Formula & Space group & Method & ħω_p [eV] & √⟨v_F²⟩ [×10⁵ m/s] & Figure of merit ρ0λ [×10⁻¹⁶ Ω m²] & Lowest free-carrier plasma energy [eV] & Largest principal plasma frequency [eV] & ρλ product along the best axis [×10⁻¹⁶ Ω m²] \\
\hline
Nd2Mn3Cu9As7 & P-6 & DFT (r2SCAN) & 1.12 & 3.03 & 126 & 0.87 & 1.49 & 70.5 \\